First-principles data

crystal	system	theory	remark	result
bilayer of a-SiO2 on top of a-InGaZnO4	Zn atom (bonded to 4 O at 1.95 to 2.09 Å; 6.3 Å into the amorphous InGaZnO4 from the interface) in a stack	r²SCAN ΔSCF on HSE06 geometries	atoms' shifts narrowly missed their lab check; one small model of the interface	Zn 2p core-level shift with respect to the mean binding energy in the a-InGaZnO4 interior 0.20 eV
a-In–Ga–Zn–O with cation ratio In:Ga:Zn = 1:1:4	Zn atom (neighbours O at 2.00, 2.02 and 2.03 Å; H at 1.64 Å; nearest metal Zn at 3.08 Å; 1.64 Å from the defect) at interstitial H (charge -1; as H on metal; nearest metals Zn at 1.6 Å, Zn at 1.8 Å, In at 2.9 Å, Zn at 3.0 Å and In at 3.3 Å)	HSE06 ΔSCF on r²SCAN geometries	not checked against measurements; a learned potential made the glass; usually not the lowest form at this charge; without the cell's charged background, about 0.2 eV higher per unit of positive charge	Zn 2p core-level binding energy shift relative to the Zn average in the defect-free film 0.31 eV
a-In–Ga–Zn–O with cation ratio In:Ga:Zn = 4:1:1	Zn atom (neighbours O at 1.95, 1.99, 2.01 and 2.03 Å; nearest metal In at 3.09 Å), no defects, quench #2	HSE06 ΔSCF on r²SCAN geometries	not checked against measurements; a learned potential made the glass	Zn 2p core-level binding energy shift relative to the Zn average in the defect-free film 0.24 eV
a-In–Ga–Zn–O with cation ratio In:Ga:Zn = 2:1:1	Zn atom (neighbours O at 1.88, 2.04, 2.18 and 2.21 Å; H at 1.93 Å; nearest metal Ga at 2.85 Å; 1.93 Å from the defect) at an O vacancy holding one H (charge +1; as H on metal; the missing O was bonded to 2 In and 2 Zn; nearest metals Zn at 2.0 Å, In at 2.2 Å, In at 2.2 Å, Zn at 2.5 Å and Zn at 3.5 Å)	LAK ΔSCF on r²SCAN geometries	not checked against measurements; a learned potential made the glass; without the cell's charged background, about 0.2 eV higher per unit of positive charge	Zn 2p core-level binding energy shift relative to the Zn average in the defect-free film 0.60 eV